Calculated properties

HfO2/SiO2 on Si(001), Si atom (bonded to 1 O at 1.67 Å, 1 N at 1.71 Å and 2 Si at 2.30 to 2.32 Å; bonded to the added N; 0.7 Å into the Si from the Si/SiO2 interface at the channel's upper face) at a Si dangling bond (backed by two Si and one O) with added NH2 (charge 0; 0.2 Å into the amorphous SiO2 from the Si/SiO2 interface at the channel's upper face) in a stack / HSE06 ΔSCF (remark: atoms' shifts narrowly missed their lab check; one small model of the interface; the frozen core made Si's shifts 12% too large in test molecules) / Si 2p BE shift vs. the same atom without the defect: 0.14 eV
SiO<sub>2</sub>/4H-SiC(11-20) system with nitrogen incorporation, Si atom (bonded to 4 O at 1.60 to 1.64 Å; 6.0 Å from the defect's centre; 3.5 Å into the amorphous SiO2 from the interface) at interstitial H (charge +1; 0.1 Å into the amorphous SiO2 from the interface) in a stack / PBEsol ΔSCF on HSE06 geometries (remark: atoms' shifts narrowly missed their lab check; one small model of the interface; the frozen core made Si's shifts 12% too large in test molecules) / Si 2p BE shift vs. the same atom without the defect: 0.34 eV / initial-state term of ΔE<sub>B</sub>(Si 2p) relative to the same atom in the defect-free model: 0.34 eV / final-state contribution to the Si 2p core-level shift relative to the same atom without the defect: 0.00 eV
amorphous SiO<sub>2</sub> with an amorphous Hf<sub>0.5</sub>Zr<sub>0.5</sub>O<sub>2</sub> overlayer, Si atom (bonded to 3 O at 1.60 to 1.65 Å and 1 Si at 2.58 Å; 1.4 Å from the defect's centre; 3.4 Å into the amorphous SiO2 from the interface) at an O vacancy (charge 0; 3.1 Å into the amorphous SiO2 from the interface) in a stack / HSE06 ΔSCF (remark: atoms' shifts narrowly missed their lab check; one small model of the interface; the frozen core made Si's shifts 12% too large in test molecules) / Si 2p BE shift vs. the same atom without the defect: -0.58 eV